DFT results

hydroxylated w-ZnO(0001) with a bridging OH coverage of 5.6 nm⁻², surface Zn atom (bonded to 3 O, and to O of the adsorbate; 1.4 Å below the adsorbate-free surface's top heavy atom; one of 3 alike) beside the adsorbed product of the step OH* + MeSO3H → O3SMe* + H2O, surface concentration Γ = 0.92 nm⁻² by r²SCAN ΔSCF on r²SCAN+rVV10 geometries (remark: its lab check passed, but had no case like this; the slab has an unscreened polarization field; the product may have lower forms) → ΔBE_final(Zn 2p3/2) vs. substrate peak 0.19 eV